Calculated properties

1. CaCo2S4 (Fd-3m): SCAN mean electron mass 0.61 m_e
2. AsPV2O8 (Amm2): LDA+U mean electron mass 2.59 m_e
3. CaHfO2F2 (R3m): DFT (PBE) mean electron mass 3.68 m_e
4. Bi4O4I3Br (Pm): DFT (r2SCAN) mean electron mass 0.71 m_e
5. SnSiO4 (P2_1): DFT (PBEsol) mean electron mass 0.53 m_e
6. AgInCl4 (C2/m): DFT-LDA mean electron mass 0.43 m_e
7. alpha-Hg2MoO4: r2SCAN+rVV10 mean electron mass 0.60 m_e
8. GeBiSbTe4 (P2/m): rev-vdW-DF2 mean electron mass 0.12 m_e
9. MgBe3O4 (Cm): DFT (PBE) mean electron mass 0.48 m_e
10. Bi2BrI5 (Cm): r2SCAN+rVV10 mean electron mass 0.41 m_e
11. B3P2N (Cmc2_1): GFN1-xTB (tight binding) mean electron mass 0.61 m_e
12. α-CsPbBr3: DFT (r2SCAN) mean electron mass 0.23 m_e